Calculated properties

Pb2SnSTe2 (space group Cm) by r2SCAN meta-GGA (remark: doubtful: the cells may differ in a second way, such as a distortion that only some of them made, so their differences needn't come from the stated change) -> volume 31.6 Å³/atom
ordered Cd0.2Zn0.8Se0.2Te0.8 (space group R3m, rhombohedral) by r2SCAN meta-GGA -> lowest optical phonon at the zone centre (negative if imaginary) 26.27 cm⁻¹, mean lattice thermal conductivity at 300 K 4.628 W/(m K), lattice thermal conductivity across the c axis at 300 K 5.163 W/(m K), mean lattice thermal conductivity at 300 K with a single isotope of each element 4.739 W/(m K)
ZnAg2 (space group I4/mmm, tetragonal), ε_biax = -1.2% in the (100) plane by DFT (PBEsol) (remark: without LO-TO splitting) -> top optical phonon 178 cm-1
ordered LuSBr0.5I0.5 (space group Pmm2, orthorhombic) by r2SCAN+D3(BJ) (remark: without LO-TO splitting) -> top optical phonon 329 cm-1